Simulation summary

YbB6 in Pm-3m by DFT-r2SCAN -> calculated E_gap 0.00 eV [lab value: band gap = 0.3 eV (approximate, B 2p to Yb 5d)]
NaPt₈ intermetallic in C2/m, #12, (001)-oriented surface by DFT-r2SCAN -> work function φ 3.88 eV
nickel titanium telluride (NiTiTe₃) in P6₃mc, #186 by r2SCAN+rVV10 (remark: the magnetic order is undecided) -> largest site-resolved magnetic moment 0.36 μ_B, magnetization 0.00 T, absolute value of the spin polarization at E_F 0.00 %, energy by which FM order is favored over the best competing order -2 meV per magnetic atom
RbGa₃ intermetallic in I-4m2, #119 by r2SCAN+rVV10 -> formation energy from the elements -0.23 eV atom⁻¹
calcium iridium oxide (CaIrO₄) in P2₁, #4 by DFT-r2SCAN -> modulus of elasticity in shear 59 GPa, elastic modulus (E) 152 GPa
ZrSi2 in Cmcm by DFT-HSE06 -> calculated E_gap 0.00 eV [lab value: band gap = 0 eV (metallic, no gap)]
PbAs2O6 in P21/m by DFT-r2SCAN -> calculated E_gap 3.71 eV
alpha-CuNb₂O₆ by DFT-r2SCAN -> largest site-resolved magnetic moment 0.69 μ_B, magnetization 0.00 T, energy by which FM order is favored over the best competing order -3 meV per magnetic atom
mercury cadmium aluminum telluride (HgCdAl₄Te₈) in C2, #5, carriers: holes by DFT-HSE06 -> minimum effective mass of holes over all directions at the HSE06 level 0.40 mₑ, HSE06-calculated hole mass m_h along the highest-mass direction 0.70 mₑ, assured DOS mass m_d* for holes from HSE06 0.40 mₑ, valence band complexity factor N_v*K* from HSE06 0.8, assured HSE06 complexity factor for holes 0.8, minimum vertical separation between the two highest valence bands near the VBM (HSE06) 0.12 eV
AsMn₂O₅ in Pnnm, #58 by r2SCAN+U -> largest site-resolved magnetic moment 3.93 μ_B, magnetization 0.00 T, energy by which FM order is favored over the best competing order -5 meV per magnetic atom
Zr₂Ti₁₉Al₃₉ intermetallic in Pmm2, #25 by DFT-r2SCAN -> K_0 116 GPa
tin selenide (Sn₂Se₃) in R-3m, #166 by r2SCAN+rVV10 -> elongation of the crystal's equilibrium form 1, Wulff shape flatness 2.26, surface area fraction of the dominant form on the equilibrium crystal shape 42 %, weighted surface energy of the Wulff shape 0.28 J/m^2, nanoparticle formation energy (size 5 nm) -0.364 eV atom⁻¹, sphericity of the equilibrium crystal shape 0.83
barium oxide (BaO) in P6₃/mmc, #194 by r2SCAN+rVV10 -> D_calc 5.19 g/cm^3, decomposition energy ΔE_d (compound minus competing phases) 69 meV per atom, cohesive energy 5.30 eV atom⁻¹ [lab value: BaO (Fm-3m): cohesive energy = 241 kcal/mol, or 5.23 eV per atom (298 K); BaO (cubic, Fm-3m): density = 5.992 g/cm³ (single crystal, 298 K)]
rubidium zirconium sulfide (RbZr₂S₄) in P2₁/m, #11 by DFT-r2SCAN -> K_0 38 GPa
FH₂NZn in I2₁2₁2₁, #24 by r2SCAN+rVV10 -> magnetization M 0.00 μB per atom
DyY2In3O9 in P63cm by DFT-HSE06 -> average volume per atom 13.9 Å3/atom
ScPt₆Zn intermetallic in P4/mmm, #123, (111)-oriented surface by DFT-r2SCAN -> surface energy γ 1.97 J/m^2
Ag₈As₈EuO₃₂Sr₇ in Cm, #8 by DFT-r2SCAN -> D_calc 5.46 g/cm^3, decomposition energy ΔE_d (compound minus competing phases) 51 meV per atom, cohesive energy 4.52 eV atom⁻¹
Ca₂GaO₆Sb in P2₁/c, #14 by an optimally tuned hybrid with spin-orbit coupling -> calculated E_gap 5.23 eV
Cs2Ga2O(BO3)2 in C2221, temperature: 1200 by PET-MAD corrected by r2SCAN -> maximum minus minimum axial CTE (300–1200 K, MD with a DFT-corrected MLIP) 53.5 ppm/K
tantalum carbide (Ta₃C₂) in P-3m1, #164 by DFT-r2SCAN -> D_calc 14.75 g/cm^3, decomposition energy ΔE_d (compound minus competing phases) 24 meV per atom, cohesive energy 8.51 eV atom⁻¹, N(E_F) 0.27 per eV per atom
GdAlO3 in P63/mmc by DFT-r2SCAN -> magnetization M 0.00 μB per atom
Zr2AgZn in Fm-3m by DFT-r2SCAN -> largest site-resolved magnetic moment 0.36 μ_B, magnetization 0.00 T, absolute value of the spin polarization at E_F 0.00 %, energy by which FM order is favored over the best competing order -6 meV per magnetic atom
zinc gallium nitride (Zn₃Ga₂N₄) in P6₃/mmc, #194, (0001)-oriented surface by DFT-r2SCAN (remark: may be polar) -> surface energy γ 1.17 J/m^2
Ni4Zn5As4 in P-43m, (221) surface, no spin by DFT-r2SCAN -> surface energy γ 0.67 J/m^2
bismuth sulfide (Bi₂S₃) in R-3m, #166 by vdW-DF-cx -> D_calc 6.65 g/cm^3, decomposition energy ΔE_d (compound minus competing phases) 26 meV per atom [lab value: Bi2S3 (Pnma): density = 6.73 g/cm³]
TiNiCu₂ intermetallic in I4/mmm, #139 by DFT-r2SCAN -> transport spin polarization (negative if minority spins dominate) 0.00 %, minimum plasma energy ħω_p over all directions 2.23 eV, plasma frequency maximized over polarization directions 4.59 eV, ρ × λ 12.7 10⁻¹⁶ Ω m², ρλ figure of merit along the optimum axis 9.3 10⁻¹⁶ Ω m², worst-axis ρλ product 45.6 10⁻¹⁶ Ω m²
actinium rhodium silicide (AcRh₂Si₂) in P2₁/c, #14 by DFT-r2SCAN -> D_calc 8.19 g/cm^3, decomposition energy ΔE_d (compound minus competing phases) -75 meV per atom, cohesive energy 5.82 eV atom⁻¹, N(E_F) 0.34 per eV per atom
Li10BaLa4Al4SiO20 in I-42m by DFT-HSE06 -> D_calc 4.44 g/cm^3, decomposition energy ΔE_d (compound minus competing phases) 35 meV per atom
HoNbO4 in C2/c by DFT-r2SCAN -> formation energy from the elements -3.49 eV atom⁻¹
magnesium zinc oxide (Mg₂ZnO₃) in P4/mmm, #123, (201)-oriented surface by DFT-r2SCAN -> surface energy γ 1.20 J/m^2
bismuth aluminum oxide (BiAlO₃) in Pmc2₁, #26 by DFT-r2SCAN -> K_0 86 GPa